Calculated properties

- ordered ZnSn₀.₅Ge₀.₅Sb₂ (I4̄, no. 82): PBEsol computed energy gap 0.00 eV
- LaSiGe (P6/mmm): vdW-DF-C09 computed energy gap 0.00 eV
- TiSi₂C₃ (P6₃mc, no. 186): DD-r²SCANH computed energy gap 1.87 eV
- MnNiPtAl intermetallic (F4̄3m, no. 216): LDA computed energy gap 0.00 eV
- CMo₂ (P3̄m1, no. 164): mBEEF computed energy gap 0.00 eV [experiment: MoC0.5 (alloy, β, hexagonal, P63/mmc): band gap 0 eV (a metal, no gap)]
- barium scandium zirconium oxide Ba₃Sc₂ZrO₉ (P3̄m1, no. 164), +3% biaxial strain in the (11-20) plane: HSE06 computed energy gap 0.00 eV
- Al₂Ga₄HgAgY₂ (C222, no. 21): r²SCAN+D3(BJ)-ATM computed energy gap 0.00 eV
- ZnHg₂SSe₂ (P3m1, no. 156): HISS computed energy gap 0.73 eV